Calculated properties

L12 PbPt3 (Pm-3m) | RPA@r2SCAN | enthalpy of formation -0.18 eV atom⁻¹
Al4PAs2Sb (P-42m) | PBEsol+D3(BJ) | theoretical direct gap Eg,dir 0.535 eV
ordered Ba0.5Sr0.5PdAs (P-3m1) | HSE | DOS within ~0.2 eV of EF 0.465 states/eV per atom
barium cadmium sulfide (BaCdS2) (R-3m) | GGA-PBEsol | lowest zone-centre optic mode frequency (negative when imaginary) 57.74 cm-1 | average high-frequency dielectric constant 4.005 | zero-frequency electronic refractive index (directional average) 2.001 | Δn (ne − no) 0.370
InCuTeS (Cc) | optB88-vdW (remark: doubtful: the gap is so narrow that the bands may be inverted) | electron effective mass m* 0.05 m₀
1T-vanadium diselenide, (0001) biaxial strain, ε = -1.6% | GGA-PBEsol | DOS within ~0.2 eV of EF 0.724 states/eV per atom | mean Fermi speed 3.073 10⁵ m/s | near-EF spin polarization 0.28 % | maximum local spin moment 0.325 Bohr magnetons
BaMgAu2In2 (P-3m1) | GGA-PBEsol | volume 25.2 Å3/atom
Zr2VMoGa2 intermetallic (P-4m2) | r²SCAN (remark: without LO-TO splitting) | top zone-centre optical mode 268 cm-1
beryllium magnesium tin arsenide (BeMgSn2As4) (I-42m) | TASK | theoretical direct gap Eg,dir 0.929 eV
ordered Mg0.5Hg0.5S0.75Se0.25 (R3m), (11-20) biaxial strain, ε = -3% | HSE | theoretical Eg 1.07 eV
thallium tin cadmium telluride (Tl2SnCd2Te4) (C2/m), fixed Tl2SnZn2Te4 cell | r²SCAN | theoretical direct gap Eg,dir 1.213 eV
W2Mo2S7Se (P3m1), +1.5% biaxial strain in the (0001) plane, other dimensions held | SCAN+rVV10 | theoretical Eg 0.51 eV